First-principles data

Si, N_Si-Pt_Si associate, charge 0, spin 1/2, about C1 symmetry, nucleus: Si with 4 Si at 2.35 to 2.37 Å, 5.96 Å from the atom with the most spin by HSE (remark: this charge is never the stable one; the isotropic part lacks core polarization) -> isotropic ²⁹Si hyperfine coupling a -23.7 MHz, axial ²⁹Si hyperfine coupling b (A∥ = a + 2b) -3.33 MHz